Calculated properties

CsCo2Cl6 (C2/m) was studied in r2SCAN+U+rVV10, where its volume equals 26 Å³/atom.
Within HSE06, ThH2Se (Pmmn) is found to have a calculated least direct gap of 2.29 eV, a calculated band gap with spin-orbit coupling of 1.96 eV and a calculated least direct gap with spin-orbit coupling of 2.14 eV.
LaNi2GeP (I4mm) was studied in r2SCAN, where its formation energy equals -0.9 eV/atom.
elemental manganese (Mn) (Im-3m) was studied in r2SCAN, where its electrons per atom (filled shells, Mn 3d) equals 5.6 and its band centre from the Fermi level (filled shells, Mn 3d) equals -3.58 eV.
Within r2SCAN, Nb4AlSnC2 (P-6m2) is found to have a permittivity at 633 nm (ε1) of 3.9 and a permittivity at 633 nm (ε2) of 17.
Within r2SCAN+rVV10, K2PuZrTe4 (P2/m) is found to have a band centre from the Fermi level (filled shells, Zr 4d) of -2.83 eV, an electrons per atom (filled shells, Te 5s) of 1.7, a band centre from the Fermi level (filled shells, Te 5s) of -11.39 eV, an electrons per atom (filled shells, Te 5p) of 4.7 and a band centre from the Fermi level (filled shells, Te 5p) of -3.00 eV.
Ba2Au3Zn (Fmmm) was studied in r2SCAN, where its reflectance (450 nm) equals 45 %, its reflectance (550 nm) equals 53 %, its reflectance (633 nm) equals 51 % and its reflectance (650 nm) equals 49 %.
Within r2SCAN shifted to the HSE06 gap, Rb2CaCd2O4 (C2/m) is found to have a calculated onset above band gap of 0.14 eV, an onset of direct absorption at 10 per μm of 3.70 eV, a direct absorption at 589 nm of 0.00 per μm and an efficiency of an ideal solar cell 0.5 μm thick by direct absorption of 8.6 %.
Within r2SCAN, CaIn2Ga (I4/mmm) is found to have a volume of 24 Å³/atom.
K3HfS3 (C2/m) was studied in r2SCAN+rVV10, where its mean Bader basin volume (K) equals 22.8 Å³, its mean Bader basin volume (Hf) equals 19.7 Å³ and its mean Bader basin volume (S) equals 39.8 Å³.
dihafnium nitride (Hf2N) (P4_2/mnm) was studied in r2SCAN, where its formation energy equals -1.3 eV/atom.
Zr2RuAl3 (P6_3/mmc) was studied in r2SCAN, where its colour CIELAB (L*) equals 78, its colour CIELAB (a*) equals 1, its colour CIELAB (b*) equals 3 and its colour CIELAB (C*) equals 3.
NbV5Ru4 (P4/mmm) was studied in r2SCAN, where its resistivity times mean free path along worst axis equals 55.5 ×10⁻¹⁶ Ω m².
Within r2SCAN+rVV10, MoSeS3Cl (P-1) is found to have a field gradient Vzz (Mo) of 3.67 ×10²¹ V/m², a field gradient's asymmetry (Mo) of 0.66, a quadrupole coupling size (Mo) of 1.95 MHz, a highest NQR line (Mo) of 0.546 MHz, a field gradient Vzz (Se) of 52.2 ×10²¹ V/m² and a field gradient's asymmetry (Se) of 0.00.
La2CoNi3 (R-3m) was studied in r2SCAN, where its field gradient Vzz (La) equals -1.48 ×10²¹ V/m², its field gradient's asymmetry (La) equals 0.67, its quadrupole coupling size (La) equals 7.39 MHz, its highest NQR line (La) equals 1.51 MHz, its field gradient Vzz (Ni) equals -3.63 ×10²¹ V/m² and its field gradient's asymmetry (Ni) equals 0.19.
Ti4PdIn (P4/mmm) was studied in r2SCAN, where its absorption of a small sphere in water (400 to 700 nm) equals 14 μm²/μm³ and its absorption of a small sphere in water (700 to 1350 nm) equals 4.0 μm²/μm³.
Y2CoAl3 (R-3m) was studied in r2SCAN, where its log moment slope with log volume equals 1.24 and its hydrostatic bulk modulus equals 85.9 GPa.
RhPd5In2 (Pbam) was studied in r2SCAN, where its nearest neighbours (Rh–Pd) equals 2.79 Å, its nearest neighbours (Pd–Pd) equals 2.81 Å and its nearest neighbours (Rh–In) equals 2.81 Å.
Ni6Pt5 (P1) was studied in r2SCAN, where its nearest neighbours (Ni–Pt) equals 2.54 Å and its nearest neighbours (Ni–Ni) equals 2.57 Å.
Within r2SCAN, Li2AgP4O12 (P-1) is found to have an electron mass (at 19° from [101]) of 45 m_e.
Within r2SCAN, V2FeRh (P4/mmm) is found to have a formation energy of -0.2 eV/atom.
Pd6Sb2Se (P-62m) was studied in r2SCAN, where its states at Fermi level with spin-orbit coupling equals 0.65 per eV per atom.
Zn2MnBr6 (Ibam) was studied in r2SCAN+U+rVV10, where its distance to the next valence band of its spin equals 0.02 eV.
Within HSE06, TaCl4F (I-4) is found to have a calculated least direct gap of 4.35 eV, a calculated band gap with spin-orbit coupling of 4.24 eV and a calculated least direct gap with spin-orbit coupling of 4.24 eV.
LaYInAl (P4mm) was studied in r2SCAN, where its volume equals 27 Å³/atom.
Sr2NiPdO5 (Cmc2_1) was studied in r2SCAN+U, where its gap slope with pressure equals -23.3 meV/GPa, its calculated gap slope with log volume equals 1.94 eV, its calculated least direct gap slope with log volume equals 1.81 eV, its log moment slope with log volume equals 0.10 and its hydrostatic bulk modulus equals 83.1 GPa.
Within r2SCAN, HfTi4Rh (C2/m) (remark: With all its spins parallel, the crystal lies 2.7 meV per spin above this order in r2SCAN, which is far less than in the model. So its spins don't follow the model, and none of these values can be relied on) is found to have a Neel temperature of 61 K, a mean field temperature of 90 K, a Curie Weiss temperature of -44 K, a magnon bandwidth of 167 meV, a fastest magnon speed of 45 km/s and a slowest magnon speed of 23 km/s.
Within r2SCAN, CaAgZn2F8 (I-4m2) is found to have a net magnetic moment of 0.0 μB/atom.
Fe5Ni4 (I4/mmm) was studied in r2SCAN, where its colour CIELAB (L*) equals 84, its colour CIELAB (a*) equals 0.00, its colour CIELAB (b*) equals 3 and its colour CIELAB (C*) equals 3.
Ba3In2Sn7 (R-3m) was studied in r2SCAN, where its resistivity times mean free path along worst axis equals 28.3 ×10⁻¹⁶ Ω m².
CuZnV2O7 (C2) was studied in r2SCAN, where its volume equals 13 Å³/atom.
Within r2SCAN+rVV10, CsCuCrTe2Se (P2_1/m) is found to have a plasma frequency of 2.09 eV, a rms Fermi velocity of 4.20 ×10⁵ m/s, a resistivity times mean free path of 51.9 ×10⁻¹⁶ Ω m², a lowest plasma frequency of 0.18 eV, a highest plasma frequency of 3.09 eV and a resistivity times mean free path along best axis of 24.9 ×10⁻¹⁶ Ω m².